Computed values

CdZn₄Se₄S [Imm2, orthorhombic], Cd_Zn center, 4d (0, 0.2, 0.02), growth limit minimizing the defect's ΔH_f by r²SCAN with HSE06 band edges -> formation energy with Fermi level in mid gap 0.11 eV